DFT results

* Cu$_{5}$SnO$_{4}$(BO$_{3}$)$_{2}$ (#14): r²SCAN sizes of spin moments (with spin-orbit coupling, Cu) 0.65 μB, net spin moment (with spin-orbit coupling) 1.00 μB per formula unit
* C$_{9}$H$_{20}$Br$_{5}$N (#82): r2SCAN+rVV10 distance to the next valence band 0.00 eV
* sodium lithium neptunium oxide Na$_{3}$LiNp$_{2}$O$_{6}$ (#12): r2SCAN+U calculated least direct gap 2.01 eV, calculated band gap with spin-orbit coupling 1.67 eV
* magnesium nickel silicide MgNi$_{2}$Si$_{2}$ (#139): r²SCAN mean Bader charge (Mg) 1.66 e, mean Bader charge (Ni) -0.64 e, mean Bader charge (Si) -0.19 e